Computed values

With DFT-r2SCAN, we obtain for SrCa(CO3)2 (Pmc21) a calculated band gap of 5.50 eV.

With r2SCAN+rVV10, we obtain for BaAgTeCl (P4/nmm) a calculated band gap of 1.70 eV.

Calculations on CsCa(NO2)3 (R3) with DFT-HSE06 yield a calculated band gap of 4.78 eV.

Calculations on BeF2 (I-43m, #217) with DFT-PBE yield a calculated band gap of 8.03 eV.

Calculations on kesterite Ag2ZnGeS4 (I-4) with r2SCANh yield a calculated band gap of 2.16 eV. As measured, Ag2ZnGeS4 (phase not stated) has a band gap of 2.5 eV (powder).

Calculations on RbBrCl3 (I4/mmm, #139) with DFT-r2SCAN yield a calculated band gap of 1.83 eV.

With DFT-PBEsol, we obtain for SrMnN2 (I-42d, #122) a calculated band gap of 0.00 eV.

Calculations on YAsP4 (P21/m, #11) with DFT-HSE06 yield a calculated band gap of 0.79 eV.

With DFT-r2SCAN, we obtain for CaPd2 (P63/mmc, #194) a calculated band gap of 0.00 eV.

With DFT-HSE06, we obtain for Li2MgSi (F-43m) a calculated band gap of 0.46 eV.

Calculations on CuCl2 (P21/c, #14) with r2SCAN+D4 yield a calculated band gap of 0.59 eV.

Calculations on Tm4MgS7 (Cm, #8) with DFT-r2SCAN (remark: 4f levels left out) yield a calculated band gap of 1.35 eV.

Calculations on Sr2HgF6 (P-62m, #189) with G0W0 with spin-orbit coupling yield a calculated band gap of 6.31 eV.

With r2SCAN+rVV10, we obtain for KB5O6(OH)4 (Aea2, #41) a calculated band gap of 5.63 eV.

With DFT-HSE06, we obtain for Th3P4-type Th3Sb4 a calculated band gap of 0.24 eV.

With DFT-HSE06, we obtain for BaAc2O4 (P63/mmc, #194) a calculated band gap of 4.34 eV.